Computed values

crystal	space group	theory	result
BaCm2O4	Pnma	DFT-r2SCAN	energy above hull 0.0 meV/atom; cohesive energy 6.31 eV/atom; density 9.82 g/cm³; net moment 0.00 μB per formula unit; formation energy with spin-orbit coupling -3.302 eV/atom
monoclinic CaFMgO4V	C2/c, #15	r2SCAN shifted to the HSE06 gap	refractive index at 589 nm (nearly perpendicular to the bc plane) 1.87; refractive index at 589 nm (at 10° from c) 1.87; refractive index at 589 nm (along b) 1.92